DFT results

Formula, System, Functional, Remark, Transition level above valence band of amorphous Hf0.5Zr0.5O2 (+1/-1) [eV]
O-deficient site (V_O) with added F close to the a-Hf0.5Zr0.5O2/a-SiO2 interface, 0.3 Å into the a-Hf0.5Zr0.5O2 from interface 1, HISS, one site in one model; includes a wider rearrangement of the stack; its depth differs with its charge; the same calculation in HSE06 missed its lab check, 4.61